First-principles data

α-cristobalite SiO2(101) with 4.9 single silanols per nm², band of the skeletal bend at CH bonded to two C and Hf (mixed with the bend of CH bonded to two C and Hf; skeletal bend at Hf bonded to five C, N and two O; the higher in wavenumber of 2 such; 2 modes per cell) at the reacting site before the step O-Hf(C5H5)(NMe2)(OH)* + H2O → O-Hf(C5H5)(OH)2* + HNMe2 (earlier: HfCp(NMe2)3 binds at O-H and loses NMe2 as HNMe2, then H2O replaces the grafted group's NMe2 with OH, releasing HNMe2), 1.6 nm² cell | r2SCAN+rVV10 (remark: such values missed their lab check in r2SCAN+rVV10) | harmonic vibrational frequency (intensity-weighted average) 862 cm-1